{"formula": "LaLu2Zn", "sg": "P4mm", "xc": "DFT-r2SCAN", "ΔEf [eV per atom]": -0.1}
{"formula": "Nb3VC2N2", "sg": "Pmm2", "xc": "DFT-HSE06", "D(E) averaged from about 0.2 eV below to about 0.2 eV above EF [states/eV per atom]": 0.394}
{"formula": "LuAgSn", "sg": "P63mc", "xc": "DFT-HSE06", "D(E) averaged from about 0.2 eV below to about 0.2 eV above EF [states/eV per atom]": 0.112}
{"formula": "BiSb3S4Te2", "sg": "Cm", "case": "uniaxial strain ∥ [010]: -2%", "xc": "rVV10", "remark": "without LO-TO splitting", "highest phonon wavenumber at q = 0 (without LO–TO splitting) [cm^-1]": 240}
{"formula": "TiNb2Si2", "sg": "P4/mbm", "xc": "PET-MAD-S 1.6 (machine-learned potential)", "ΔEf [eV per atom]": -0.8}
{"formula": "Cs2K2AuCl3", "sg": "P4/mmm", "xc": "r2SCAN+SOC", "remark": "doubtful", "CBM effective mass [m₀]": 1.21}
{"formula": "Hg2C2P3N", "sg": "P21", "xc": "rVV10", "remark": "doubtful: the cell and its end members may not have kept one structure", "mixing enthalpy with respect to P21/c HgCN2 and P21/c HgCP2 [meV/atom]": -92.89}
{"formula": "GeTe", "sg": "R-3m", "xc": "DFT-HSE06", "remark": "doubtful: it includes the strain energy of another functional's geometry", "ΔEf [eV per atom]": -0.1, "measured": "GeTe (R3m): formation enthalpy = -7.8 kcal/mol (298 K)"}